Sr4Hf3RuO12 (P4/mmm), on the lattice of Ba4Hf3RuO12
functional: DFT (PBEsol)
net spin moment: 0.1 μB/atom